compound  space group  theory  mean distance from La to its 8 nearest neighbours [Å]  mean distance from Y to its 8 nearest neighbours [Å]
La₃YIn₄O₁₂  Pm  r²SCAN  2.626  2.524
La3YSe8  Cm  GGA-PBEsol  3.067  2.997